| crystal | symmetry | method | Reuss lower bound on the bulk modulus at T = 300 K from GGA-PBEsol [GPa] | observed |
|---|---|---|---|---|
| K2PdC2 | P-3m1 | PBEsol, Reuss's bound at 300 K | 24.5 | - |
| orthorhombic MgCrO4 | #63 | PBEsol, Reuss's bound at 300 K | 58 | - |
| cubic Ba2AuBi | #225 | PBEsol, Reuss's bound at 300 K | 32.1 | - |
| cinnabar HgTe | #152 | PBEsol, Reuss's bound at 300 K | 27 | HgTe (zincblende, F-43m): bulk modulus = 43 GPa |